Simulation summary

clean GaAs (110), reaction Si2H6(g) → SiH3* + SiH3* (dissociative adsorption; SiH3 goes to the Ga atom and SiH3 to the As atom) at two top atoms that face each other across a trough (bare Ga and bare As), 1.35 nm² cell | r2SCAN+rVV10 (remark: this method missed its lab check on barriers) | activation barrier (from the adsorbed state): 1.60 eV | transition-state energy (relative to the separated reactants): 0.98 eV | reverse barrier: 1.38 eV | overall barrier (largest rise from any state to a later one): 1.60 eV
α-cristobalite SiO2(101) with a surface NH2 density of 4.9 nm⁻², etch step (*O)SiF3 + HF(g) → *OH + SiF4(g) (HF breaking the last Si-O back bond; once the site has reacted with 2 HF), 1.63 nm² cell | r2SCAN+rVV10 (remark: this method missed its lab check on barriers; the surface is metastable, as it has a lower form) | activation barrier (from the adsorbed state): 1.16 eV | transition-state energy (relative to the separated reactants): 0.35 eV | reverse barrier (from the adsorbed products): 0.69 eV
Si0.5Ge0.5(100) (2×1) reconstruction with one Cl on each atom of the dimers, etch step (*Ge)SiCl3 + Cl(g) → *Ge• + SiCl4(g) (Cl• breaking the last Si-Ge back bond, from the Si side; once the site has reacted with 2 Cl2), at a site where one Si atom starts bonded to Cl at 2.07, Cl at 2.07, Cl at 2.09, Cl at 2.68, Ge at 2.55 Å, 1.22 nm² cell | RPBE//r2SCAN+rVV10 (remark: r2SCAN+rVV10 missed its lab check on barriers; includes the strain of a crowded layer; one random arrangement of the alloy; semilocal DFT tends to lower or remove radicals' barriers) | activation barrier (from the adsorbed state): 0.45 eV
2×1-reconstructed Si(001) with all other surface sites terminated by H, reaction Ga(CH3)2* + H* → GaCH3* + CH4(g) (elimination from an adsorbed fragment; the group's CH3 leaves with the other site's H, and its Ga atom bonds to that site) at the two atoms of one dimer (Si-Ga(CH3)2 and Si-H), 2.36 nm² cell | HSE06-D3(BJ)//r2SCAN+rVV10 with a ωB97M-V cluster correction (remark: not checked against measurements) | activation barrier: 2.31 eV | reverse barrier (from the adsorbed products): 1.37 eV
bare Ge(100) with asymmetric dimers in a p(2×2) arrangement, reaction SiH2(NEt2)2 → SiH2(NEt2)* + NEt2* (dissociative adsorption), 1.28 nm² cell | HSE06-D3(BJ)//r2SCAN+rVV10 (remark: r2SCAN+rVV10 missed its lab check on barriers; crowded by its periodic images) | activation barrier (from the adsorbed state): 0.52 eV | transition-state energy (relative to the separated reactants): -1.05 eV | reverse barrier: 0.39 eV | overall barrier (largest rise from any state to a later one): 0.52 eV
fluorinated (10-10) facet of wurtzite-phase ZnO carrying 11.9 F per square nanometre, ligand transfer F* + B(OCH3)3 → OCH3* + BF(OCH3)2, which hands OCH3 to a top Zn atom (originally bonded to 4 F and 1 O), 1.34 nm² cell | RPBE//r2SCAN+rVV10 (remark: r2SCAN+rVV10 missed its lab check on barriers; a higher saddle may lie on the way; a lower path may exist; the surface is metastable, as it has a lower form) | activation barrier (from the adsorbed state): 0.75 eV | overall barrier (largest rise from any state to a later one, desorption included): 1.38 eV
non-crystalline Si3N4 with surface concentrations [NH2] = 4.3 nm⁻² and [NH] = 4.3 nm⁻², etch step (*N)2SiF2 + HF(g) → (*N)SiF3 + *NH (HF breaking the Si-N back bond, with a neighbouring group of the surface as the proton's relay; once the site has reacted with 1 HF), at the Si that starts bonded to F at 1.59, F at 1.61, N at 1.73 and N at 1.75 Å, whose 1.73 Å bond breaks, 1.16 nm² cell | rev-vdW-DF2//r2SCAN+rVV10 (remark: r2SCAN+rVV10 missed its lab check on barriers; a proton is already shared or passed in the adsorbed state; its edge-sharing tetrahedra may be unusually reactive; one patch of a glass that a learned potential made; one site of one small amorphous model; the surface is metastable, as it has a lower form) | activation barrier (from the adsorbed state): 1.94 eV
otherwise H-terminated 3C-SiC(001)-(2×1) surface, reaction B(CH3)3(g) → B(CH3)2* + CH3* (dissociative adsorption) at the two atoms of one dimer (bare Si and bare Si), 1.52 nm² cell | rev-vdW-DF2//r2SCAN+rVV10 (remark: r2SCAN+rVV10 missed its lab check on barriers; a lower path may exist) | activation barrier (from the adsorbed state): 0.14 eV | transition-state energy (relative to the separated reactants): -0.38 eV | reverse barrier (from an intermediate): 2.02 eV | overall barrier (largest rise from any state to a later one): 0.14 eV